Calculations on the zinc–cadmium neutral-atom pair in isolation (lowest potential curve found, separated-atom asymptote set to zero) with scalar-relativistic MP2 (remark: not checked against measurements) yield an interaction energy (0.9 Å apart) of 258.9 eV, an interaction energy (1 Å apart) of 166.4 eV, an interaction energy (1.1 Å apart) of 106.1 eV, an interaction energy (1.2 Å apart) of 67.43 eV, an interaction energy (1.3 Å apart) of 43.42 eV and an interaction energy (1.4 Å apart) of 28.39 eV.

With rev-vdW-DF2//r²SCAN+rVV10, we obtain for SiH3Cl adsorbed on a-Al2O3 with a surface OH coverage of 7.2 per nm² (cell footprint 1.11 nm²) (remark: not checked against measurements; includes a surface proton's move; one patch of a glass that a learned potential made; the slab has a lower form) a molecular adsorption energy (negative if bound) of -0.91 eV.